Simulation summary

| Compound | Space group | Case | expt. | Theory | Remark | Result |
|---|---|---|---|---|---|---|
| rutile TiO₂ | - | -2% equibiaxial strain in (001) | unstrained TiO2 (rutile, P42/mnm): highest zone-centre phonon 826 cm⁻¹ (Raman-active B2g mode) | DFT-PBEsol | without LO-TO splitting | top zone-centre optical mode 832 cm⁻¹ |
| Pb₄SnSe₅ | R3̄m | +1% biaxial strain in (0001), no Poisson relaxation | - | DFT (LDA) | doubtful: the gap is so narrow that the bands may be crossed or inverted | theoretical direct band gap 0.130 eV |
| PbSi3Ge4 | P3m1 | - | - | SevenNet-0 (machine-learned potential) | doubtful: it relaxed to a cell whose proportions differ from the given one's by over 8% | lowest ω_opt(Γ) (< 0 if imaginary) 24.03 cm⁻¹ |
| cubic KCdF3 | Pm-3m | - | - | GW (G0W0@PBE) | - | theoretical direct band gap 8.075 eV |
| Ge₃SiC₂ | P3m1 | - | - | r2SCAN+SOC | - | mean density of states in a window of roughly ±0.2 eV centred on E_F 0.265 states/eV per atom |
| hexagonal WSi2 | P6222 | - | WSi2 (hexagonal, P6222): band gap 0.4 eV (film, resistivity vs temperature) | HSEsol | - | theoretical E_gap 0.41 eV |
| Mn₅Pt₂Pd₃ | P2/m | +1.2% equibiaxial strain in (010) | - | DFT-PBE | - | longest Pt bond length in the first coordination shell 3.024 Å; out-of-plane strain ε_⊥ for the (010) orientation -1.088 % |
| Co₃PdSi₄ | R3 | at 4 gigapascals | - | DFT-PBEsol | - | volumetric change -1.702 % |
| NbW2MoSe8 | P-6m2 | -4.5% biaxial strain in the (0001) plane | - | PBE+D3(BJ) | - | out-of-plane strain ε_⊥ for the (0001) orientation 2.084 % |
| Sn₄S₇Se | Pm | +1.5% [100] uniaxial strain | - | SevenNet-l3i5+D3(BJ) (machine-learned potential) | - | cell volume per atom 23.5 Å³/atom |
| Ge₃C | P3m1 | +2.4% equibiaxial strain in (101̄0) | - | GFN1-xTB (tight binding) | - | mean density of states in a window of roughly ±0.2 eV centred on E_F 0.106 states/eV per atom; elastic strain energy 10.93 meV per atom; mean biaxial stress (tension positive) 3.729 GPa |
| WMoSe₂Te₂ | P6̄m2 | - | - | rev-vdW-DF2 | doubtful | orientationally averaged effective hole mass (harmonic average) 0.897 m0 |